Task: estimate the optPBE-vdW result for a neutral vacant lanthanum site (site 2 of 2) in La3CaSe4 (#65) (relative to the pure elements, supercell of 32 atoms) (remark: doubtful: it includes the strain energy of another functional's geometry).
Answer: defect formation energy 1.85 eV

Q: What does r2SCAN+rVV10 give for aluminum on the boron site in Fe5B2Si (#140) (1 out of 8)?
A: The density of electronic states g(E) within roughly 0.4 eV on either side of the Fermi level is 0.539 states/eV per atom, the DOS spin polarization near EF is -44.33 % and the largest on-site spin moment is 2.607 Bohr magnetons.

Q: What does r2SCAN+D3(BJ)-ATM give for an isolated sheet of SnZrS3Se (#31) (layer count 5) (remark: doubtful)?
A: The ionisation energy is 6.52 eV.

Q: What does vdW-DF2 give for a (11-20)-oriented CuSrAs surface (#187) (film thickness 10.4 Å)?
A: The work function is 3.73 eV.

Task: estimate the HSE06 result for gallium on the aluminum site in Al2Zr2Si2C5 (#166) (dopant: Ga, 12.5%) (remark: doubtful: differences from other cells or methods may come from unequal k-meshes, smearings or other settings).
Answer: density of electronic states g(E) within roughly 0.4 eV on either side of the Fermi level 0.109 states/eV per atom

Task: estimate the LDA result for a (001)-oriented AlCu2 surface (#63) (film thickness 4.2 Å) (remark: doubtful: it includes the strain energy of another functional's geometry).
Answer: surface energy σ 1.49 J m⁻²

Q: What does OFR2 give for Fe substituting for Cu in Cu2Al3 (P-3m1) (1 in 12) (remark: doubtful: it includes the strain energy of another functional's geometry)?
A: The ΔE_sub is -1.19 eV.

Q: What does PBEsol give for NiHf2Ge2 (#12)?
A: The formation energy per atom is -0.77 eV/atom.

Task: estimate the r2SCAN result for a (110)-oriented Zn3NiZr4 surface (#123) (film thickness 6.9 Å).
Answer: surface energy σ 1.73 J m⁻²

Task: estimate the HSE06 result for a (100)-oriented ZnTe surface (#136) (film thickness 7.4 Å).
Answer: surface energy σ 0.11 J m⁻²
When ZnTe (F-43m) is measured, the surface energy is 0.56 J/m² ((110) face, fracture energy, fracture experiments).

Q: What does r2SCAN give for a (10-11)-oriented CuNi surface (#166) (film thickness 6.4 Å)?
A: The mean nearest-neighbour distance is 2.425 Å, the slab thickness d between the centres of the outermost atoms is 5.732 Å and the separation of the closest pair of atoms is 2.386 Å.

Q: What does r2SCAN give for RhBa4As (#2)?
A: The density of electronic states g(E) within roughly 0.4 eV on either side of the Fermi level is 0.643 states/eV per atom.

Q: What does mTASK give for Cs3Ag3AsP (R3m)?
A: The mh* (harmonic average over directions) is 1.553 m_0.

Q: What does r2SCAN give for phosphorus on the sulfur site (site 3 of 4) in SnPb7S8 (#123) (1 out of 16)?
A: The unit-cell parameter a is 5.928 Å, the c lattice constant is 11.92 Å, the doped-site bond distance d_avg, averaged over the 6 nearest neighbours is 2.910 Å and the change in average atomic volume is -0.894 %.

Q: What does PBEsol+DMFT give for Cu2RhI6 (R-3)?
A: The computed band-gap energy is 0.00 eV.

Q: What does HSE06 give for Sc4CSeS2 (#139)?
A: The computed band-gap energy is 0.00 eV.

Task: estimate the LDA result for GaNiNb4 (#124).
Answer: density of electronic states g(E) within roughly 0.4 eV on either side of the Fermi level 0.876 states/eV per atom

Q: What does r2SCAN give for In2CoZr3Hf3 (#189)?
A: The unit-cell parameter a is 8.076 Å, the c lattice constant is 3.355 Å, the ρ is 9.621 g/cc, the mean nearest-neighbour distance is 2.821 Å and the mean bond length at the In site for 11-fold coordination is 3.107 Å.

Q: What does LDA give for a (100)-oriented LiKS surface (#129) (film thickness 12.8 Å)?
A: The ionisation energy is 4.20 eV.

Task: estimate the r2SCAN result for the neutral tin self-interstitial in Sn4TaTi (#140) (periodic cell with 24 atoms).
Answer: greatest distance moved by any host atom 1.217 Å

Task: estimate the r2SCAN result for Pb4STe3 (C2/m).
Answer: unit-cell parameter a 14.99 Å, cell parameter along the b axis 4.523 Å, c lattice constant 7.816 Å, ρ 7.910 g/cc, mean nearest-neighbour distance 3.125 Å and lattice parameter β (conventional cell) 99.92 °

Q: What does r2SCAN give for a (110)-oriented Ga2ScLa surface (#225) (film thickness 7.5 Å)?
A: The work function is 3.70 eV.

Task: estimate the LDA result for tantalum on the titanium site in V7Ti (#166) (1 out of 4) (remark: doubtful: it includes the strain energy of another functional's geometry).
Answer: ΔE_sub -0.02 eV

Q: What does r2SCAN give for the (11-20) surface of PtAu3 (R-3m) (8.5 Å film) (remark: doubtful)?
A: The density of electronic states g(E) within roughly 0.2 eV on either side of the Fermi level is 0.451 states/eV per atom.